We ran DFT-r2SCAN on tetragonal TbW2Si2C in P4/mmm, No. 123 and found that its ρ_calc is 10.56 g/cm³, its formation energy with respect to competing phases is 74 meV atom⁻¹ and its density of states at the Fermi level is 0.36 per eV per atom.